gaseous GeF(dmamp), name: (1-dimethylamino-2-methyl-2-propoxo)fluorogermanium
functional: B2GP-PLYP-D3(BJ)//ωB97X-D3(BJ)
remark: not checked against measurements
vertical ionisation energy (VIE): 8.70 eV
ionization energy (adiabatic): 8.02 eV

gaseous IrO2Br2, name: dibromodioxoiridium
functional: ωB97M-V//ωB97X-D3(BJ)
remark: not checked against measurements; unsure, as CCSD(T) disagrees; the double hybrid and the other functionals disagree
vertical ionisation energy (VIE): 9.87 eV

gaseous WO2Br, name: bromodioxotungsten
functional: PBE0-D3(BJ)//ωB97X-D3(BJ)
remark: not checked against measurements
vertical ionisation energy (VIE): 9.91 eV
ionization energy (adiabatic): 9.32 eV
vertical first electron affinity: 2.29 eV
EA_ad: 2.44 eV
anion vertical electron detachment energy (VEDE): 2.56 eV

gaseous tBuBr, name: tert-butyl bromide
functional: B2GP-PLYP-D3(BJ)//ωB97X-D3(BJ)
vertical ionisation energy (VIE): 9.89 eV

gaseous VI3, name: vanadium triiodide
functional: CCSD(T)//ωB97X-D3(BJ)
remark: not checked against measurements; a large triples correction
vertical ionisation energy (VIE): 8.13 eV
ionization energy (adiabatic): 8.09 eV

gaseous SOI2, name: diiodooxosulfur
functional: B2GP-PLYP-D3(BJ)//ωB97X-D3(BJ)
remark: not checked against measurements
vertical ionisation energy (VIE): 9.70 eV
ionization energy (adiabatic, cation rearranged): 9.18 eV
vertical first electron affinity: 1.63 eV
EA_ad: 2.83 eV
anion vertical electron detachment energy (VEDE): 4.16 eV

gaseous MnCl(CO)2, name: dicarbonylchloromanganese
functional: PBE0-D3(BJ)//ωB97X-D3(BJ)
remark: not checked against measurements
vertical ionisation energy (VIE): 7.66 eV
ionization energy (adiabatic): 7.18 eV
vertical first electron affinity: 1.37 eV

gaseous ZrBr3, name: zirconium tribromide
functional: PBE0-D3(BJ)//ωB97X-D3(BJ)
vertical ionisation energy (VIE): 7.83 eV

gaseous IrOBr, name: bromooxoiridium
functional: PBE0-D3(BJ)//ωB97X-D3(BJ)
remark: not checked against measurements
vertical ionisation energy (VIE): 9.77 eV
ionization energy (adiabatic): 9.68 eV
vertical first electron affinity: 2.46 eV

gaseous Ru(CO)3(py), name: tricarbonyl(pyridine)ruthenium
functional: B2GP-PLYP-D3(BJ)//ωB97X-D3(BJ)
remark: not checked against measurements
vertical ionisation energy (VIE): 7.68 eV
ionization energy (adiabatic): 6.82 eV
vertical first electron affinity: 0.56 eV
EA_ad: 0.96 eV
anion vertical electron detachment energy (VEDE): 1.10 eV

gaseous TaCl3(OiPr), name: trichloro(isopropoxo)tantalum
functional: B2GP-PLYP-D3(BJ)//ωB97X-D3(BJ)
remark: not checked against measurements
vertical ionisation energy (VIE): 6.91 eV
ionization energy (adiabatic): 6.10 eV
vertical first electron affinity: 0.65 eV
EA_ad: 1.43 eV
anion vertical electron detachment energy (VEDE): 2.22 eV

gaseous RhS, name: rhodium monosulfide
functional: r²SCAN-D4//ωB97X-D3(BJ)
remark: not checked against measurements
vertical ionisation energy (VIE): 8.23 eV
ionization energy (adiabatic): 8.19 eV
vertical first electron affinity: 1.84 eV
EA_ad: 1.86 eV
anion vertical electron detachment energy (VEDE): 1.88 eV

gaseous PCl2(NEtMe), name: dichloro(ethylmethylamino)phosphine
functional: B2GP-PLYP-D3(BJ)//ωB97X-D3(BJ)
remark: not checked against measurements
vertical ionisation energy (VIE): 9.24 eV
EA_ad: 0.80 eV
anion vertical electron detachment energy (VEDE): 3.02 eV

gaseous BCl2(NHMe), name: dichloro(methylamino)borane
functional: PBE0-D3(BJ)//ωB97X-D3(BJ)
vertical ionisation energy (VIE): 9.94 eV

gaseous AsI3, name: arsenic triiodide
functional: B2GP-PLYP-D3(BJ)//ωB97X-D3(BJ)
vertical ionisation energy (VIE): 8.95 eV

gaseous RhI(CO)3, name: tricarbonyliodorhodium
functional: ωB97M-V//ωB97X-D3(BJ)
remark: not checked against measurements
vertical ionisation energy (VIE): 8.58 eV
ionization energy (adiabatic): 8.58 eV
EA_ad: 1.63 eV

gaseous Ca(allyl), name: (allyl)calcium
functional: r²SCAN-D4//ωB97X-D3(BJ)
remark: not checked against measurements
vertical ionisation energy (VIE): 5.25 eV
ionization energy (adiabatic): 5.19 eV
vertical first electron affinity: 0.60 eV
EA_ad: 0.67 eV
anion vertical electron detachment energy (VEDE): 0.71 eV

gaseous SnMe(OH)3, name: trihydroxo(methyl)tin
functional: CCSD(T)//ωB97X-D3(BJ)
remark: not checked against measurements
vertical ionisation energy (VIE): 10.91 eV
ionization energy (adiabatic): 10.04 eV
EA_ad: 0.40 eV
anion vertical electron detachment energy (VEDE): 2.00 eV

gaseous Mg(NHMe)2, name: bis(methylamido)magnesium
functional: CCSD(T)//ωB97X-D3(BJ)
remark: not checked against measurements
vertical ionisation energy (VIE): 8.04 eV
ionization energy (adiabatic): 7.75 eV
EA_ad: 0.31 eV
anion vertical electron detachment energy (VEDE): 0.85 eV

gaseous SiOCl(OH), name: chloro(hydroxo)oxosilicon
functional: PBE0-D3(BJ)//ωB97X-D3(BJ)
remark: not checked against measurements
vertical ionisation energy (VIE): 10.99 eV
ionization energy (adiabatic): 10.41 eV
vertical first electron affinity: 0.24 eV
EA_ad: 1.31 eV
anion vertical electron detachment energy (VEDE): 2.68 eV

gaseous SnCl3(NH2), name: amidotrichlorotin
functional: PBE0-D3(BJ)//ωB97X-D3(BJ)
remark: not checked against measurements
vertical ionisation energy (VIE): 10.51 eV
ionization energy (adiabatic): 9.59 eV
vertical first electron affinity: 0.75 eV
EA_ad: 2.05 eV
anion vertical electron detachment energy (VEDE): 3.51 eV

gaseous C2Cl4, name: tetrachloroethylene
functional: ωB97M-V//ωB97X-D3(BJ)
vertical ionisation energy (VIE): 9.32 eV
ionization energy (adiabatic): 9.05 eV
EA_ad: 0.57 eV

gaseous AuMe3, name: trimethylgold
functional: ωB97M-V//ωB97X-D3(BJ)
remark: not checked against measurements
vertical ionisation energy (VIE): 8.63 eV
ionization energy (adiabatic): 8.17 eV
vertical first electron affinity: 0.91 eV
EA_ad: 1.26 eV
anion vertical electron detachment energy (VEDE): 1.59 eV

gaseous Ti(NH3), name: amminetitanium
functional: B2GP-PLYP-D3(BJ)//ωB97X-D3(BJ)
remark: not checked against measurements
vertical ionisation energy (VIE): 5.30 eV
ionization energy (adiabatic): 5.30 eV